Simulation summary

1. Li3SbO4 (P2/c): r2SCAN ΔH_f -2.02 eV/atom
2. half-Heusler ZrNiSb: r2SCAN bulk modulus B 133 GPa
3. MgSi2O5 (P-1): HSE06 theoretical minimum vertical gap between the valence and conduction bands 7.08 eV
4. CaCu2Al(0001) surface (P63/mmc): RPBE RPBE adsorption energy of Cl -2.792 eV
5. antifluorite Mg2C, start: r²SCAN: GW (G₀W₀@r2SCAN) theoretical energy band gap 1.65 eV
6. Bi10Mo3O24 (C2): HSE06 with spin-orbit coupling theoretical energy band gap 3.62 eV
7. Mn4FeGa(101) surface (C2/m): r2SCAN electron work function 4.41 eV
8. Mn2Co3Al (P-3m1): r2SCAN bulk modulus B 199 GPa
9. delafossite AgInO2 (R-3m): the study of doping limits (r2SCAN, against HSE06's band edges) CBM energy minus n-type Fermi-level pinning energy -0.85 eV, p-type pinning level E_pin − E_VBM -0.38 eV
10. Sc4GeTe4 (C2/m), neutral Te vacancy: r2SCAN+rVV10 change in total cell magnetization due to one vacancy 0.00 Bohr magnetons
11. TiW3 (Fm-3m), dilute solid solution of molybdenum: r2SCAN solution enthalpy ΔH_sol of molybdenum -0.30 eV, solution enthalpy ΔH_sol of Mo at the solid solubility limit -0.04 eV, Mo impurity relaxation volume Ω_rel -0.1 Å^3
12. Sc2Ti2O7 (Fd-3m): r2SCAN+rVV10 theoretical density 4.24 g/cm3, E_hull (compound itself excluded from the hull) 76 meV/atom, atomization energy per atom 7.01 eV/atom
13. InPO4 (Pnma): HSE06 ΔH_f -2.12 eV/atom
14. Li2MnBr6(0001) surface (R-3): r2SCAN+rVV10 surface energy σ 0.11 J/m2
15. Mn16Cr7RhO32 (P-1): HSE06 (remark: the magnetic order is undecided) maximum magnetic moment on an individual atom 4.03 Bohr magnetons, net magnetization 0.06 T, FM stabilisation energy against the most favourable competing order -44 meV per magnetic atom
16. HfTi4Te10 (P-3m1): r2SCAN+rVV10 net spin moment 0.00 Bohr magnetons per atom
17. Pb2HgO2(SO4) (P-1): r2SCAN volume per atom 16.7 A^3/atom
18. Y3ZrO6 (R-3): G0W0 with spin-orbit coupling theoretical energy band gap 0.90 eV
19. m = 4 monophosphate tungsten bronze W2O4(PO4): r2SCAN+rVV10 net spin moment 0.00 Bohr magnetons per atom
20. La2Ni4GeSb3(112) surface (P4mm): r2SCAN (remark: on the NiGe side of (112), O next to La, H to Ni) activation barrier E_a for H2O(ads) dissociation calculated with the r2SCAN functional 0.56 eV, energy of the H2O dissociation transition state with the r2SCAN functional -0.311 eV
21. Ni2FeO4 (Fd-3m), (310) surface: RPBE RPBE adsorption energy of O 1.83 eV, RPBE adsorption energy of Cl -0.41 eV, RPBE adsorption energy difference E_ads(O) − E_ads(Cl) 2.25 eV
22. Ba2Si3O8 (P21): r2SCAN theoretical density 3.96 g/cm3, E_hull (compound itself excluded from the hull) 0 meV/atom, atomization energy per atom 6.34 eV/atom [experimental value: Ba2Si3O8 (phase not stated): density = 3.93 g/cm³ (given as specific gravity)]
23. Nb2Te (P4/nmm): r2SCAN+D4 theoretical density 7.96 g/cm3, E_hull (compound itself excluded from the hull) 5 meV/atom, Fermi-level density of states 0.75 per eV per atom
24. Ti3Cu4(110) surface (I4/mmm), slab: large: learned potential, on a structure that it relaxed and DFT didn't machine-learning force field (MLFF) adsorption energy ΔE_ads of F at a geometry relaxed only with the MLFF -2.178 eV
25. BeCdSi2P4 (I-4): HSE06 theoretical minimum vertical gap between the valence and conduction bands 2.06 eV, theoretical SOC-corrected band gap 2.01 eV, theoretical density 3.32 g/cm3, E_hull (compound itself excluded from the hull) 51 meV/atom
26. Tm2O2S (P-3m1): the study of doping limits (r2SCAN, against HSE06's band edges) CBM energy minus n-type Fermi-level pinning energy -0.54 eV, p-type pinning level E_pin − E_VBM -0.08 eV
27. Ti12Sn3GeO32(10-1) surface (C2): r2SCAN surface energy σ 1.62 J/m2
28. BaPbP (P4/nmm): r2SCAN net spin moment 0.00 Bohr magnetons per atom
29. Ga2SbP (I-42d), (110) surface: r2SCAN+rVV10 VBM depth below vacuum 5.10 eV
30. K2Nb3F9(001) surface (C2/m): r2SCAN+rVV10 semilocal EA 2.55 eV, semi-local DFT ionization potential (IP) 4.20 eV
31. Fe3Co5 (Cmmm), (010) surface: r2SCAN surface energy σ 2.54 J/m2
32. BaCaAlF7 (P2/c): HSE06 theoretical minimum vertical gap between the valence and conduction bands 9.50 eV